Q: What does r2SCAN+D3(BJ)-ATM give for a (10$\bar{1}$0) slab of CdZn$_{2}$Se$_{3}$ (space group P31m) (film 12.2 angstroms in thickness)?
A: The calculated lowest direct band-gap energy E$_{dir}$ is 2.077 eV.

Task: estimate the HSE06 result for the (100) surface of CdZnO2 (space group Pna21) (8.8 Å film).
Answer: calculated lowest direct band-gap energy E$_{dir}$ 1.878 eV

Q: What does r2SCAN give for SrBiO2Br (space group P21/m)?
A: The calculated lowest direct band-gap energy E$_{dir}$ is 4.334 eV.

Q: What does HSE06 give for a (100) slab of InGa$_{3}$Al$_{2}$As$_{6}$ (space group C2) (film 6.1 angstroms in thickness)?
A: The calculated lowest direct band-gap energy E$_{dir}$ is 0.922 eV.